DFT results

Compound & Case & Functional & Remark & Result \\
\hline
oxygen vacancy near the interface of silicon (001) with SiO$_{2}$ & 0.5 Å into the a-SiO$_{2}$ from interface 1 & HISS & one site in one model; one charge is only metastable; the same calculation in HSE06 missed its lab check & +2/0 CTL with respect to the VBM of Si -0.95 eV; +1/0 CTL with respect to the VBM of Si -2.20 eV \\
Si vacancy with added H near the interface of HfO2/SiO2 on Si(001) & 3.0 Å below the upper SiO$_{2}$/Si(001) interface (interface 1), in the Si & r2SCAN & one site in one model; one charge is only metastable; the same calculation in HSE06 missed its lab check & -1/-2 CTL with respect to the VBM of Si 0.93 eV \\
near-interface Si vacancy with added H at Si$_{2}$N$_{2}$O on Si(001) & d$_{int}$ = 3.5 Å (in Si, from interface #1) & HSE06 & one site in one model; a broken-symmetry spin state; this method missed its lab check & +1/0 CTL with respect to the VBM of Si 0.07 eV; 0/-1 CTL with respect to the VBM of Si 0.76 eV \\